DFT results

| Formula | Space group | Method | Remark | Magnetic moment [μB/atom] |
|---|---|---|---|---|
| Al7O9 | P-3 | r²SCAN | - | 0.00 |
| Ho2ScOs7B2 | R3m | r²SCAN | 4f moments left out | 0.00 |
| Ge4O18Si5 | C2 | r²SCAN | - | 0.00 |
| α-Ga4GeO8 | C2/m | HSE | - | 0.00 |
| Ni3Te | Cmcm | r²SCAN | - | 0.00 |
| Ge3LaRu | Pm-3n | r²SCAN | - | 0.00 |
| AlGeMgO6Y | C2 | r²SCAN | - | 0.00 |
| O12Sn3Tl4 | P-1 | r²SCAN | - | 0.00 |
| SrSi(BO3)2 | R-3 | r²SCAN+rVV10 | - | 0.00 |
| B3O6Si | Pa-3 | r²SCAN | - | 0.00 |
| MgAl2Se4 | R-3m | HSE06+D3 | - | 0.00 |
| BaSr2La3Te6 | P4/mmm | r²SCAN+rVV10 | - | 0.00 |
| CuCrO4 | Pnma | r²SCAN+rVV10 | - | 0.00 |
| NO4Sc | I4/m | r²SCAN+rVV10 | - | 0.00 |
| Ge2Ni5 | Cmmm | r²SCAN | - | 0.00 |
| Hf2OsSi2 | C2/m | r²SCAN | - | 0.00 |
| C2SnTi3 MAX phase | P6_3/mmc | r²SCAN | - | 0.00 |
| Ge3Hf2Sc3 | P6_3/mcm | r²SCAN | - | 0.00 |
| Co8Se3S13 | Pm | r²SCAN | - | 0.33 |
| Rh3SbTe2 | Cmcm | r²SCAN+rVV10 | - | 0.00 |
| AsO11SeUV | P-1 | r²SCAN+D4 | - | 0.00 |
| CHf2Sn2 | P6_3/mmc | r²SCAN | - | 0.00 |
| K2O3Sn2 | I2_13 | r²SCAN+rVV10 | - | 0.00 |
| spinel cadmium orthosilicate | - | r²SCAN+rVV10 | - | 0.00 |
| HoTi31C31H | Cm | r²SCAN | 4f moments left out | 0.00 |
| KS4V10 | P4/mmm | r²SCAN | - | 0.00 |
| CrLiO4Si | Imma | r²SCAN+U | - | 0.00 |
| Cu2AlBS4 | I-4 | r²SCAN | - | 0.00 |
| Cs2InPt2 | P-3m1 | r²SCAN+rVV10 | - | 0.00 |
| Ir11La2Nd2 | P-3m1 | r²SCAN | 4f moments left out | 0.00 |
| MgZn4S5 | I-4m2 | r²SCAN | - | 0.00 |
| GeHfTe4 | Cmc2_1 | r²SCAN+rVV10 | - | 0.00 |